Ge(111) contacted by LuSi
functional: r2SCAN with HSE06 band edges
E_c − E_F at the interface: 0.455 eV
E_F − E_v at the interface: 0.198 eV